DFT results

NH₂⁻ + TaO(NH₂) fragmentation channel in DEA to gaseous TaO(NH₂)₂ by PBE0-D3(BJ)//ωB97X-D3(BJ) (remark: not checked against measurements) -> thermochemical threshold at 0 K 4.07 eV
the gas-phase dissociative electron attachment e⁻ + CF3CHFCHF2 → CHF2CHCF3 + F⁻, parent molecule: 1,1,1,2,3,3-hexafluoropropane by CCSD(T)//ωB97X-D3(BJ) (remark: not checked against measurements) -> thermochemical threshold at 0 K 1.35 eV
gas-phase dissociative electron attachment e⁻ + RuCpMe(CO)2 → RuCp(CO)2⁻ + CH3 by PBE0-D3(BJ)//ωB97X-D3(BJ) (remark: not checked against measurements) -> thermochemical threshold at 0 K 0.49 eV
the gas-phase dissociative ionization e⁻ + Ru(CO)2(PMe3) → Ru(CO)2⁺ + PMe3 + 2 e⁻ by ωB97M-V//ωB97X-D3(BJ) (remark: not checked against measurements; far from the other functionals) -> thermochemical threshold at 0 K 9.04 eV
the gas-phase dissociative ionization e⁻ + α-terpinene → C7H9⁺ (SMILES CC1=CC=[C]CC1) + iPr + 2 e⁻, parent molecule: 1-isopropyl-4-methyl-1,3-cyclohexadiene by r2SCAN-D4//ωB97X-D3(BJ) (remark: a ground state's spin is unsure) -> thermochemical threshold at 0 K 11.28 eV
gas-phase dissociative ionization e⁻ + TiMeF3 → TiF3⁺ + CH3 + 2 e⁻ by B2GP-PLYP-D3(BJ)//ωB97X-D3(BJ) (remark: not checked against measurements) -> thermochemical threshold at 0 K 11.78 eV
dissociative attachment process e + C₂H₃F → F⁻ + C₂H₃ in the gas phase, parent molecule: fluoroethylene by CCSD(T)//ωB97X-D3(BJ) (remark: not checked against measurements) -> thermochemical threshold at 0 K 1.93 eV
Cl atom elimination from ReCl₅ upon gas-phase electron capture to leave the ReCl₄⁻ anion by r2SCAN-D4//ωB97X-D3(BJ) (remark: not checked against measurements) -> thermochemical threshold at 0 K -0.37 eV